First-principles data

r²SCAN+SOC gives Zr<sub>2</sub>InC in R-3m a density of states within about 0.4 eV of the Fermi level of 0.315 states/eV per atom. PBEsol gives a neutral Ru vacancy in Ta2NbRu in Fm-3m (32-atom cell) a density of states within about 0.4 eV of the Fermi level of 0.768 states/eV per atom. r²SCAN predicts that Cu substituting for Pt in PtPd3 in P-6m2 (1 in 9) has a density of states within about 0.4 eV of the Fermi level of 1.626 states/eV per atom. r²SCAN+rVV10 predicts that a neutral vacancy on the Mo sublattice (VMo) (site 1 of 2) in ordered TaMoSe<sub>2.5</sub>Te<sub>1.5</sub> in P1 (supercell of 24 atoms) has a density of states within about 0.4 eV of the Fermi level of 0.514 states/eV per atom. r²SCAN predicts that Sr substituting for La in LaYIn6 in P4/mmm (1 in 4) has a density of states within about 0.4 eV of the Fermi level of 0.439 states/eV per atom. rev-vdW-DF2 predicts that Hf<sub>5</sub>Ta<sub>2</sub>C<sub>7</sub> in P-1 has a density of states within about 0.4 eV of the Fermi level of 0.203 states/eV per atom. AM05 predicts that a neutral Ru antisite on the Ni site (RuNi) in BaNiRuGe<sub>2</sub> in I-4m2 (supercell of 25 atoms) has a density of states within about 0.4 eV of the Fermi level of 0.427 states/eV per atom. r²SCAN+D3(BJ)-ATM predicts that a neutral vacancy on the Pt sublattice (VPt) in Ca<sub>2</sub>RhPt<sub>3</sub> in R-3m (supercell of 24 atoms) has a density of states within about 0.4 eV of the Fermi level of 0.480 states/eV per atom.